Computed values

Q: What does r2SCAN+rVV10 shifted to the HSE06 gap give for Au$_{3}$Ce$_{3}$Sb$_{4}$ [I$\bar{4}$3d, cubic]?
A: The RI (long-wavelength limit) is 4.40, the electronic part of the relative permittivity (ε$_{el}$) is 19.3, the refractive index at 589 nm is 5.65, the energy at which direct absorption first reaches 1 per micrometre is 1.16 eV, the calculated absorption onset energy minus bandgap is 0.26 eV and the energy at which direct absorption first reaches 10 per micrometre is 1.65 eV.

Task: estimate the r2SCAN+rVV10 shifted to the HSE06 gap result for TaSe2 [Pm].
Answer: RI (long-wavelength limit) 4.65, electronic part of the relative permittivity (ε$_{el}$) 21.6, refractive index at 589 nm 2.92, long-wavelength birefringence 2.032, birefringence at 589 nm 0.402 and energy at which direct absorption first reaches 1 per micrometre 0.59 eV